Within EAM (force field), Ni8Cu2Au (C2/m) is found to have a shear modulus (Hill average) of 65.04 GPa, a Young's modulus (Hill average) of 171.0 GPa, a highest zone-centre vibration of the computed cell of 291.9 cm⁻¹, an energy of mixing from Ni8Cu3 and Ni8Au3 in the C2/m structure of -10.24 meV/atom, a Poisson's ratio (Hill average) of 0.315 and a longitudinal speed of sound in a polycrystal of 4.818 km/s.

MgY₂MnB (P4/mmm) was studied in MACE-MPA-0 (machine-learned potential), where its shear modulus (Hill average) equals 28.01 GPa, its Young's modulus (Hill average) equals 69.06 GPa, its elastic constant C11 equals 130.3 GPa, its elastic constant C12 equals 15.64 GPa, its elastic constant C13 equals 11.90 GPa and its elastic constant C33 equals 67.47 GPa.

Within PET-OMAD-S (machine-learned potential), PbGe4 (Imm2) is found to have a shear modulus (Hill average) of 26.89 GPa, a Young's modulus (Hill average) of 68.63 GPa, a highest zone-centre vibration of the computed cell of 262.6 cm⁻¹, a Poisson's ratio (Hill average) of 0.276, a longitudinal speed of sound in a polycrystal of 3.702 km/s and a transverse speed of sound in a polycrystal of 2.059 km/s.

Cs₂K₂Zn₄SbP₃ (Cm) was studied in PET-MAD-S 1.6 (machine-learned potential), where its shear modulus (Hill average) equals 25.88 GPa, its Young's modulus (Hill average) equals 62.71 GPa, its highest zone-centre vibration of the computed cell equals 357.5 cm⁻¹, its energy of mixing from CsKZn2Sb2 and CsKZn2P2 in the P-3m1 structure equals 28.98 meV/atom, its Poisson's ratio (Hill average) equals 0.212 and its longitudinal speed of sound in a polycrystal equals 4.166 km/s.

Within PET-OMAD-S (machine-learned potential), ScAsSe (Pnma) is found to have a shear modulus (Hill average) of 58.59 GPa, a Young's modulus (Hill average) of 143.5 GPa, a Poisson's ratio (Hill average) of 0.225, a longitudinal speed of sound in a polycrystal of 5.344 km/s, a transverse speed of sound in a polycrystal of 3.184 km/s and an elastic Debye temperature of 392.9 K.

BaAg₂SnTeS₂Se (P1) was studied in MACE-MPA-0 (machine-learned potential), where its shear modulus (Hill average) equals 10.58 GPa, its Young's modulus (Hill average) equals 27.78 GPa, its highest zone-centre vibration of the computed cell equals 301.9 cm⁻¹, its Poisson's ratio (Hill average) equals 0.312, its longitudinal speed of sound in a polycrystal equals 2.699 km/s and its transverse speed of sound in a polycrystal equals 1.409 km/s.

Within DFT (PBEsol), GaAl₃AsSb₃ (P3m1) is found to have a shear modulus (Hill average) of 28.07 GPa, a Young's modulus (Hill average) of 72.04 GPa, an elastic constant C11 of 94.45 GPa, an elastic constant C12 of 39.84 GPa, an elastic constant C13 of 28.24 GPa and an elastic constant C33 of 117.4 GPa.

Within PET-OMAD-S (machine-learned potential), Zn₄SSe₂Te (Amm2) is found to have a shear modulus (Hill average) of 26.36 GPa, a Young's modulus (Hill average) of 69.03 GPa, a highest zone-centre vibration of the computed cell of 280.3 cm⁻¹, a Poisson's ratio (Hill average) of 0.310, a longitudinal speed of sound in a polycrystal of 4.269 km/s and a transverse speed of sound in a polycrystal of 2.242 km/s.

Within PET-OMat-S+D3(BJ) (machine-learned potential), Sn₄SSe₇ (Cm) is found to have a shear modulus (Hill average) of 17.90 GPa, a Young's modulus (Hill average) of 46.03 GPa and a Poisson's ratio (Hill average) of 0.286.

Sr₂CdGe₂OS₆ (P4̄2₁m) was studied in SevenNet-0 (machine-learned potential), where its shear modulus (Hill average) equals 14.39 GPa, its Young's modulus (Hill average) equals 38.27 GPa, its elastic constant C11 equals 59.28 GPa, its elastic constant C12 equals 29.83 GPa, its elastic constant C13 equals 23.75 GPa and its elastic constant C33 equals 63.23 GPa.

Mg₂Hf₂ZnCd₃ (Fmmm) was studied in PET-OMat-S (machine-learned potential), where its shear modulus (Hill average) equals 31.47 GPa, its Young's modulus (Hill average) equals 82.89 GPa, its highest zone-centre vibration of the computed cell equals 235.3 cm⁻¹, its energy of mixing from MgHfZn2 and MgHfCd2 in the P4/mmm structure equals 20.07 meV/atom, its Poisson's ratio (Hill average) equals 0.317 and its longitudinal speed of sound in a polycrystal equals 3.784 km/s.

Within PET-OMAD-S (machine-learned potential), La₄PdZn (P4/mcc) is found to have a shear modulus (Hill average) of 10.29 GPa, a Young's modulus (Hill average) of 28.43 GPa, an elastic constant C11 of 62.18 GPa, an elastic constant C12 of 41.70 GPa, an elastic constant C13 of 31.98 GPa and an elastic constant C33 of 41.78 GPa.

Within DFT (PBEsol), Tl₂Pb₂Se₃ (C2/m) is found to have a shear modulus (Hill average) of 13.48 GPa, a Young's modulus (Hill average) of 34.37 GPa, a Poisson's ratio (Hill average) of 0.275, a longitudinal speed of sound in a polycrystal of 2.263 km/s and a transverse speed of sound in a polycrystal of 1.261 km/s.

Ca₁₀N₄Se₃S (P1) was studied in DFT (PBEsol), where its shear modulus (Hill average) equals 30.19 GPa, its Young's modulus (Hill average) equals 77.56 GPa, its highest zone-centre vibration of the computed cell equals 430.2 cm⁻¹, its energy of mixing from Ca5N2Se2 and Ca5N2S2 in the C2/m structure equals 1.174 meV/atom, its Poisson's ratio (Hill average) equals 0.284 and its longitudinal speed of sound in a polycrystal equals 5.599 km/s.

Within PET-OMat-S (machine-learned potential), Ti2TaCo3 (Imma) is found to have a shear modulus (Hill average) of 55.48 GPa, a Young's modulus (Hill average) of 150.9 GPa, a Poisson's ratio (Hill average) of 0.360, a longitudinal speed of sound in a polycrystal of 5.202 km/s, a transverse speed of sound in a polycrystal of 2.433 km/s and an elastic Debye temperature of 343.4 K.

La₃Pt₂NiIn₃ (P6̄2m) was studied in PET-OMat-S (machine-learned potential), where its shear modulus (Hill average) equals 31.38 GPa, its Young's modulus (Hill average) equals 83.08 GPa, its elastic constant C11 equals 115.0 GPa, its elastic constant C12 equals 48.03 GPa, its elastic constant C13 equals 68.62 GPa and its elastic constant C33 equals 109.2 GPa.

Within PET-OMAD-S (machine-learned potential), Au₇Cu₂ (P6̄2m) is found to have a shear modulus (Hill average) of 31.45 GPa, a Young's modulus (Hill average) of 88.59 GPa, an elastic constant C11 of 210.8 GPa, an elastic constant C12 of 144.2 GPa, an elastic constant C13 of 134.6 GPa and an elastic constant C33 of 207.5 GPa.

Within MACE-MPA-0 (machine-learned potential), In2GaAsSb2 (I-4m2) is found to have a shear modulus (Hill average) of 20.96 GPa, a Young's modulus (Hill average) of 54.58 GPa, an elastic constant C11 of 79.61 GPa, an elastic constant C12 of 19.10 GPa, an elastic constant C13 of 38.12 GPa and an elastic constant C33 of 64.68 GPa.

Within PET-MAD-S 1.6 (machine-learned potential), CsAuClF2 (C2/m) is found to have a shear modulus (Hill average) of 4.33 GPa, a Young's modulus (Hill average) of 11.62 GPa, a Poisson's ratio (Hill average) of 0.343, a longitudinal speed of sound in a polycrystal of 1.909 km/s, a transverse speed of sound in a polycrystal of 0.933 km/s and an elastic Debye temperature of 104.1 K.

Hf₃Pt₂Se₁₀ (C2/m) was studied in PET-MAD-S 1.6+D3(BJ) (machine-learned potential), where its shear modulus (Hill average) equals 17.97 GPa, its Young's modulus (Hill average) equals 45.20 GPa and its Poisson's ratio (Hill average) equals 0.258.

Within DFT (PBEsol), TiWNiCu (P4mm) is found to have a shear modulus (Hill average) of 77.94 GPa, a Young's modulus (Hill average) of 207.5 GPa, an elastic constant C11 of 320.6 GPa, an elastic constant C12 of 145.5 GPa, an elastic constant C13 of 156.3 GPa and an elastic constant C33 of 290.1 GPa.

Within PET-OMat-S (machine-learned potential), K₄LiCuAsSb (Cm) is found to have a shear modulus (Hill average) of 9.50 GPa, a Young's modulus (Hill average) of 24.02 GPa, a highest zone-centre vibration of the computed cell of 444.6 cm⁻¹, an energy of mixing from K4Cu2AsSb and K4Li2AsSb in the Amm2 structure of -6.313 meV/atom, a Poisson's ratio (Hill average) of 0.264 and a longitudinal speed of sound in a polycrystal of 3.288 km/s.

Within PET-OMat-S (machine-learned potential), TiTaW₂Mo₄ (R3̄m) is found to have a shear modulus (Hill average) of 83.67 GPa, a Young's modulus (Hill average) of 224.6 GPa, an elastic constant C11 of 346.3 GPa, an elastic constant C12 of 179.1 GPa, an elastic constant C13 of 186.5 GPa and an elastic constant C33 of 340.7 GPa.

Within PET-OMat-S (machine-learned potential), WMoIrAg (Pmma) is found to have a shear modulus (Hill average) of 94.52 GPa, a Young's modulus (Hill average) of 251.1 GPa, a Poisson's ratio (Hill average) of 0.328, a longitudinal speed of sound in a polycrystal of 4.898 km/s, a transverse speed of sound in a polycrystal of 2.477 km/s and an elastic Debye temperature of 330.7 K.

Ti₂Pd₂Ag (P4/mbm) was studied in EAM (force field), where its shear modulus (Hill average) equals 25.82 GPa, its Young's modulus (Hill average) equals 72.18 GPa, its elastic constant C11 equals 133.3 GPa, its elastic constant C12 equals 111.9 GPa, its elastic constant C13 equals 107.2 GPa and its elastic constant C33 equals 141.8 GPa.

Cd₂SiGeP₃As (P1) was studied in PET-MAD-S 1.6 (machine-learned potential), where its shear modulus (Hill average) equals 35.45 GPa, its Young's modulus (Hill average) equals 91.09 GPa, its highest zone-centre vibration of the computed cell equals 448.6 cm⁻¹, its energy of mixing from Cd2Si2P3As and Cd2Ge2P3As in the C2 structure equals -1.287 meV/atom, its Poisson's ratio (Hill average) equals 0.285 and its longitudinal speed of sound in a polycrystal equals 5.088 km/s.

BaCoTe₂O₈ (C2/m) was studied in PET-OMat-S (machine-learned potential), where its shear modulus (Hill average) equals 18.40 GPa, its Young's modulus (Hill average) equals 46.61 GPa, its Poisson's ratio (Hill average) equals 0.267, its longitudinal speed of sound in a polycrystal equals 3.545 km/s, its transverse speed of sound in a polycrystal equals 1.999 km/s and its elastic Debye temperature equals 255.4 K.

Ba₂In₂O₅ (C2/m) was studied in MACE-MPA-0+D3(BJ) (machine-learned potential), where its shear modulus (Hill average) equals 37.10 GPa, its Young's modulus (Hill average) equals 95.70 GPa, its Poisson's ratio (Hill average) equals 0.290, its longitudinal speed of sound in a polycrystal equals 4.533 km/s, its transverse speed of sound in a polycrystal equals 2.466 km/s and its elastic Debye temperature equals 314.5 K.

Within SOGGA, LiAgSb₂O₄ (Pm) is found to have a shear modulus (Hill average) of 15.55 GPa, a Young's modulus (Hill average) of 40.93 GPa, a highest zone-centre vibration of the computed cell of 645.9 cm⁻¹, a Poisson's ratio (Hill average) of 0.316, a longitudinal speed of sound in a polycrystal of 3.125 km/s and a transverse speed of sound in a polycrystal of 1.620 km/s.

Within PET-OMat-S (machine-learned potential), Nb₆Mn₅Ru (Immm) is found to have a shear modulus (Hill average) of 85.21 GPa, a Young's modulus (Hill average) of 224.8 GPa, a Poisson's ratio (Hill average) of 0.319, a longitudinal speed of sound in a polycrystal of 6.062 km/s, a transverse speed of sound in a polycrystal of 3.124 km/s and an elastic Debye temperature of 424.3 K.

CsRbTlBi (Imm2) was studied in DFT (PBEsol), where its shear modulus (Hill average) equals 6.46 GPa, its Young's modulus (Hill average) equals 16.48 GPa, its Poisson's ratio (Hill average) equals 0.276, its longitudinal speed of sound in a polycrystal equals 1.850 km/s, its transverse speed of sound in a polycrystal equals 1.029 km/s and its elastic Debye temperature equals 97.37 K.

AlVO3 (C2/m) was studied in SevenNet-0 (machine-learned potential), where its shear modulus (Hill average) equals 30.16 GPa, its Young's modulus (Hill average) equals 85.23 GPa, its highest zone-centre vibration of the computed cell equals 675.3 cm⁻¹, its Poisson's ratio (Hill average) equals 0.413, its longitudinal speed of sound in a polycrystal equals 6.991 km/s and its transverse speed of sound in a polycrystal equals 2.691 km/s.